First-principles data

According to r²SCAN, substitutional Cr on the Fe site (Cr_{Fe}) in hexagonal NaFeH3 (P63/mmc, hexagonal) (on 1 of 6 sublattice sites) (remark: doubtful: the cells may differ in a second way, such as a distortion that only some of them made, so their differences needn't come from the stated change) has a substitution energy E_sub of -0.89 eV. According to GGA-PBEsol, substitutional Rb on the Cs site (Rb_{Cs}) (9-fold site) in monoclinic Cs3HSe2O8 (C2/m, monoclinic) (on 1 of 6 sublattice sites) has a substitution energy E_sub of 0.15 eV. At the DFT-LDA level, substitutional F on the O site (F_{O}) in tetragonal Al2CO (I-42d, tetragonal) (on 1 of 8 sublattice sites) (remark: doubtful: it includes the strain energy of another functional's geometry) shows a substitution energy E_sub of 2.49 eV. At the r2SCAN+rVV10 level, substitutional Cr on the Ge site (Cr_{Ge}) in double perovskite MgLa2GeO6 (on 1 of 4 sublattice sites) shows a substitution energy E_sub of -0.45 eV. According to GGA-PBEsol, substitutional Cu on the Fe site (Cu_{Fe}) (next to 3 Fe and 5 Si) in cubic Fe11Si5 (Pm-3m, cubic) (on 1 of 22 sublattice sites) has a substitution energy E_sub of 1.16 eV. According to GGA-PBEsol, substitutional Pt on the Rh site (Pt_{Rh}) in tetragonal HfRh2Ga (I4/mmm, tetragonal) (on 1 of 16 sublattice sites) has a substitution energy E_sub of 0.00 eV. According to HSE, Cl substituting for Se in Y2PdSe (R-3m) (1 in 7) (remark: doubtful: it includes the strain energy of another functional's geometry) has a substitution energy E_sub of 0.57 eV. At the r²SCAN level, substitutional vanadium on the Mn site in tetragonal Mn2Pt9Sn (P4/mmm, tetragonal) (on 1 of 4 sublattice sites) shows a substitution energy E_sub of -0.31 eV.